Calculated properties

HSE06 (relaxed in HSE06) predicts that interstitial hydrogen in amorphous gallium tin zinc oxide (Ga:Sn:Zn = 1:2:4) (remark: a learned potential made the glass; probably too shallow; leaves out levels buried in the valence band) has an inter-site standard deviation of the occupied Kohn-Sham eigenvalue of H, charge -1 of 0.31 eV.